Computed values

Calculations on Cs$_{3}$YSc$_{2}$Te$_{6}$ (C2/m) with r²SCAN shifted to the HSE06 gap with spin–orbit coupling yield a zero-frequency electronic refractive index of 2.57, a high-frequency dielectric constant of 6.61, a refractive index at 589 nm of 3.13, an optical birefringence (λ → ∞) of 0.159, a Δn(589 nm) of 0.507 and an E$_{onset}$ (direct absorption, α = 1/μm) of 2.06 eV. With r²SCAN+rVV10 shifted to the HSE06 gap, we obtain for CuInIBr$_{3}$ (P1) a zero-frequency electronic refractive index of 2.03, a high-frequency dielectric constant of 4.14, a refractive index at 589 nm of 2.14, an optical birefringence (λ → ∞) of 0.076, a Δn(589 nm) of 0.106 and an E$_{onset}$ (direct absorption, α = 1/μm) of 2.62 eV. With r²SCAN+rVV10 shifted to the HSE06 gap, we obtain for HgAlSeBr (P3m1) a zero-frequency electronic refractive index of 2.33, a high-frequency dielectric constant of 5.41, a refractive index at 589 nm of 2.52, an optical birefringence (λ → ∞) of 0.069, a Δn(589 nm) of 0.157 and an E$_{onset}$ (direct absorption, α = 1/μm) of 2.75 eV. Calculations on KMnCl$_{4}$ (C2/c) with r²SCAN+U+rVV10 shifted to the HSE06 gap yield a zero-frequency electronic refractive index of 1.79, a high-frequency dielectric constant of 3.22, a refractive index at 589 nm of 1.91, an optical birefringence (λ → ∞) of 0.237, a Δn(589 nm) of 0.338 and an E$_{onset}$ (direct absorption, α = 1/μm) of 2.41 eV. With r²SCAN shifted to the HSE06 gap, we obtain for Cs$_{2}$RbZrOF$_{5}$ (I4mm) a zero-frequency electronic refractive index of 1.55, a high-frequency dielectric constant of 2.39, a refractive index at 589 nm of 1.56, an optical birefringence (λ → ∞) of 0.069, a Δn(589 nm) of 0.075 and an Abbe coefficient of 63. Calculations on scheelite-type RbRuO$_{4}$ with r²SCAN shifted to the HSE06 gap yield a zero-frequency electronic refractive index of 1.98, a high-frequency dielectric constant of 3.91, a refractive index at 589 nm of 2.01, an optical birefringence (λ → ∞) of 0.057, a Δn(589 nm) of 0.204 and an E$_{onset}$ (direct absorption, α = 1/μm) of 1.77 eV. Calculations on Rb2NaP (P63/mmc) with r²SCAN+rVV10 shifted to the HSE06 gap yield a zero-frequency electronic refractive index of 2.49, a high-frequency dielectric constant of 6.19, a refractive index at 589 nm of 3.30, an optical birefringence (λ → ∞) of 0.041, a Δn(589 nm) of 0.261 and an E$_{onset}$ (direct absorption, α = 1/μm) of 1.16 eV. With r²SCAN+rVV10 shifted to the HSE06 gap, we obtain for RbGe$_{2}$Cl$_{5}$ (Cmcm) a zero-frequency electronic refractive index of 2.16, a high-frequency dielectric constant of 4.65, a refractive index at 589 nm of 2.34, an optical birefringence (λ → ∞) of 0.450, a Δn(589 nm) of 0.717 and an Abbe coefficient of 6.0.